Calculated properties

According to r2SCAN, GaMoTa (I4mm, No. 107) has a calculated Eg (with SOC) of 0.00 eV.
According to HSE06, HgSnBi2 (Pmmn) has a calculated Eg (with SOC) of 0.00 eV.